DFT results

According to rev-vdW-DF2, Rh(MeCp)(chd) adsorbed on Rh(211) (chd: 1,3-cyclohexadiene) has a d_min(Rh_ads-Rh_surf) of 2.70 angstrom, a minimum bond length from adsorbed-species carbon to surface rhodium of 2.04 angstrom, a maximum C–C bond distance in the adsorbate of 1.54 angstrom and a maximum Rh-C bond length within the adsorbate of 2.32 angstrom.